First-principles data

Task: estimate the PBEsol (partly with r2SCAN force constants) + T-matrix and Boltzmann transport result for Mo on In's site in zinc-blende InP (F-43m) (charge +1, 2 unpaired electrons, no free-carrier scattering, 1e20 defects/cm³) (remark: the same calculation in r2SCAN missed its lab check on dopants that give free carriers; the defect's scattering is probably a little low; leaves out scattering by the defect's spin or reorientation).
Answer: lattice thermal conductivity κ_L at room temperature including only the force-constant perturbation of the defect 28.2 W/(m K)

Q: What does PBEsol (partly with r2SCAN force constants) + T-matrix and Boltzmann transport give for Ti replacing In in bixbyite indium oxide (Ia3̄) (In site with C2 symmetry, charge state +1, free-carrier scattering neglected, defect concentration 1 × 10²⁰ cm⁻³) (remark: the same calculation in r2SCAN missed its lab check on dopants that give free carriers; the defect's scattering is probably a little low)?
A: The lattice thermal conductivity κ_L at room temperature including only the force-constant perturbation of the defect is 12.2 W/(m K).

Task: estimate the HSE06 (partly with r2SCAN force constants) + T-matrix and Boltzmann transport result for Ba on C's site in 3C-SiC (F-43m) (charge +4, no free-carrier scattering, 1e20 defects/cm³) (remark: the same calculation in r2SCAN missed its lab check on dopants that give free carriers; from a small supercell, whose images affect the defect strongly).
Answer: κ_L (300 K, defect mass perturbation only) 188 W/(m K)

Q: What does PBEsol (partly with r2SCAN force constants) + T-matrix and Boltzmann transport give for the Cr interstitial in zincblende boron phosphide (neutral charge state, defect density 1×10²⁰ cm⁻³) (remark: the same calculation in r2SCAN missed its lab check; from a small supercell, whose images affect the defect strongly)?
A: The LTC at room temperature with a 20 nm boundary MFP is 23.0 W/(m K), the LTC at room temperature with a 100 nm boundary MFP is 48.0 W/(m K) and the LTC at room temperature with a 1000 nm boundary MFP is 93.2 W/(m K).